First-principles data

Q: What does PBEsol give for Ag diffusion along the coincidence interface of Cu(111) with β-Si3N4(0001) (matched at 9:1 surface cells, rotated by 0°, Si3N4 strained by -0.3% and -0.3%) (remark: the same calculation in r2SCAN missed its lab check; an idealized interface)?
A: The energy of substitutional Ag above the most favourable Ag configuration there is 0.00 eV, the relative energy of the substitutional Ag–vacancy pair on Cu sites, referenced to the most stable Ag state there is 0.54 eV and the excess energy of interstitial or interstitialcy Ag over the most favorable Ag state there is 0.54 eV.